DFT results

- Hf2ZnC (hafnium zinc carbide) (R3m, no. 160): r²SCAN principal EFG component Vzz at the Zn site -11.7 ×10²¹ V/m², EFG asymmetry parameter η at the Zn site 0.00, Zn quadrupolar coupling constant CQ (absolute value) 34.4 MHz, highest nuclear quadrupole resonance frequency of zinc 10.3 MHz, principal EFG component Vzz at the C site 0.33 ×10²¹ V/m², EFG asymmetry parameter η at the C site 0.00
- intermetallic Pt4AgZn5 (P4/mmm, no. 123): r²SCAN principal EFG component Vzz at the Ag site 4.02 ×10²¹ V/m², EFG asymmetry parameter η at the Ag site 0.00
- intermetallic Sc3RuRh2Al3 (P-62m, no. 189): r²SCAN principal EFG component Vzz at the Sc site 1.04 ×10²¹ V/m², EFG asymmetry parameter η at the Sc site 0.63, Sc quadrupolar coupling constant CQ (absolute value) 5.55 MHz, highest nuclear quadrupole resonance frequency of scandium 1.14 MHz, principal EFG component Vzz at the Ru site 8.73 ×10²¹ V/m², EFG asymmetry parameter η at the Ru site 0.00
- AgV2S4 (silver vanadium sulfide) (P3m1, no. 156): r²SCAN+rVV10 principal EFG component Vzz at the Ag site -11.0 ×10²¹ V/m², EFG asymmetry parameter η at the Ag site 0.17